NiCoGeSi3(11-20) surface [R3m, rhombohedral], 5.8 Å slab by GGA-PBE -> surface energy 1.35 J/m2
Si3GeSn2 [P3m1], (11-20) surface, 6.1 Å film, hydrogen-capped by GGA-PBEsol -> surface formation energy with respect to the bulk and H2 molecules 0.103 J/m2
BeAgGaS3 [P-1] by GGA-PBEsol -> volume 19.5 Å³ per atom
AlOCl [Pmmn], sheet, 1 layer by PBE+D3 -> valence band maximum below the vacuum level 7.85 eV
ordered CuIn0.5Ga0.5Te2 [I-4, tetragonal], neutral Vac_In defect, 32 atoms per supercell, pure elements as reference by PBE+D3(BJ) (remark: doubtful: it includes the strain energy of another functional's geometry) -> defect formation enthalpy ΔHf 1.64 eV
intermetallic TiTaAl4(010) surface [Amm2, orthorhombic], 5.9 Å slab by r²SCAN -> E_vac − EF 4.33 eV
sodium gold antimonide (Na3Au3Sb2) [R-3m, rhombohedral] by r²SCAN+D4 (remark: doubtful: it includes the strain energy of another functional's geometry) -> E_f -0.40 eV/atom
Zn6TeS2Se3 [C2, monoclinic] by PET-OMAD-S+D3(BJ) (machine-learned potential) -> isotropic aggregate VS 2.316 km s⁻¹, Debye characteristic temperature from elastic data 278.1 K
scandium aluminum nitride (Sc2AlN3) [P21/m, monoclinic] by GGA-PBEsol -> hole conductivity effective mass (directional harmonic mean) 0.430 m₀, VRH shear modulus G 155.7 GPa, Hill Young's modulus EH 378.6 GPa, highest Gamma-point phonon wavenumber of the calculated cell 704.1 cm⁻¹
tantalum carbide (Ta2C), thin (10-10)-oriented layer, around 11 angstroms thick, outermost tantalum swapped out for tungsten by GGA-PBEsol -> mean nearest-neighbour (NN) spacing 2.131 angstrom, distance between the outermost atomic planes 9.065 angstrom, distance from a substituent to the closest unsubstituted atom of the slab 2.041 angstrom
ZrBaP2O8 [P-3m1, trigonal], Ge_P defect, sublattice concentration 1/6 by PW91 -> net spin magnetic moment per cell 1 μ_B, largest on-site spin moment 0.408 μ_B
scandium tantalum gallium arsenide (Sc2Ta2GaAs) [F222, orthorhombic], (110) face, 9.1 Å slab by GGA-PBE -> surface energy 1.65 J/m2
beta-NaFeO2-type MgSiN2 by PET-MAD-S 1.6 (machine-learned potential) -> volume 10.6 Å³ per atom
barium sulfide (Ba2S3) [I41md, tetragonal], (110) face, 6.2 Å slab by GGA-PBEsol -> E_vac − E_CBM 2.38 eV
S [P3121, trigonal], Bi_S defect, sublattice concentration 1/27 by DFT-LDA -> net spin magnetic moment per cell 1 μ_B, largest on-site spin moment 0.451 μ_B
MnGe [P213], (001) surface, 9.4 Å film by GGA-PBEsol -> net spin moment 0.98 μB/atom
palladium nickel silicide (PdNiSi2) [Pmc21, orthorhombic], (010) face, 11.7 Å slab by GGA-PBEsol -> E_vac − EF 4.36 eV
tungsten molybdenum carbide (WMo2C3) [P-6m2, hexagonal], Cr_W defect, sublattice concentration 1/4 by DFT-LDA -> energy of substitution 0.67 eV
ordered Hf0.75Zr0.25O2 [Pmm2, orthorhombic], neutral Zr_Hf defect (site 1 of 2), 24 atoms per supercell, pure elements as reference by SevenNet-0 (machine-learned potential) -> defect formation enthalpy ΔHf 0.59 eV
gallium antimonide (GaSb), thin (110)-oriented layer, around 9 angstroms thick, outermost antimony swapped out for arsenic by GGA-PBEsol -> valence band maximum below the vacuum level 4.73 eV
beta-Sn by GGA-PBEsol -> lattice parameter a 5.807 angstrom, unit-cell parameter c 3.192 angstrom, calculated density 7.323 g/cm3, mean nearest-neighbour (NN) spacing 3.011 angstrom, average nearest-neighbor distance around Sn (CN = 6) 3.072 angstrom [experiment: a = 5.83 Å (β), density = 7.31 g/cm³ (β (white), 293 K)]
Ir4ZnAlB4 [C2/m], (110) surface, 11.3 Å film by GGA-PBEsol -> density of states N(E) averaged over approximately EF ± 0.2 eV 0.490 states/eV per atom
HfSiC2(11-20) surface [R3m, rhombohedral], 9.8 Å slab by HSE06@PBE -> calculated energy band gap 1.51 eV
Ga2Se2S [P1, triclinic], As_Se defect (site 1 of 4), with 8.33% arsenic by GGA-PBE (remark: doubtful: the moment doesn't fit the electron count, so bands are partly filled on this k-mesh) -> net spin magnetic moment per cell 0.698 μ_B, largest on-site spin moment 0.075 μ_B
zinc gallium sulfide (ZnGa2S4), thin (101)-oriented layer, thickness ≈ 9 Å, indices referred to the ordered cell by GGA-PBE -> calculated direct band gap 2.108 eV
cobalt carbide (Co2C) [Pnnm, orthorhombic], (100) face, 8.6 Å slab by WC (remark: doubtful: it includes the strain energy of another functional's geometry) -> surface energy 2.80 J/m2
NiTiGeSi(100) surface [Pmn21, orthorhombic], 5.8 Å slab by GGA-PBEsol -> calculated energy band gap 0.00 eV
6R-CaSi2, Ga_Si defect (site 1 of 2), sublattice concentration 1/16 by r²SCAN (remark: doubtful: it includes the strain energy of another functional's geometry) -> energy of substitution -0.29 eV
hafnium tin oxide (HfSnO4) [P21/m, monoclinic], (010) face, 3.5 Å slab by HSE06@PBE -> calculated energy band gap 4.52 eV
calcium aluminum germanide (CaAl2Ge2) [P-3m1, trigonal], (10-11) face, 6.5 Å slab by GGA-PBE -> mean nearest-neighbour (NN) spacing 2.603 angstrom, extent of the slab's atomic coordinates along the surface normal 6.272 angstrom, shortest interatomic distance d_min 2.453 angstrom
Na2TaNbO6 [R3] by r²SCAN -> effective mass of electrons 0.64 m₀
SnSi2Ge3 [Imm2, orthorhombic], neutral Vac_Ge defect (next to 2 Ge and 2 Sn), calculated in a cell of 30 atoms by GGA-PBEsol -> calculated HOMO-LUMO gap 0.000 eV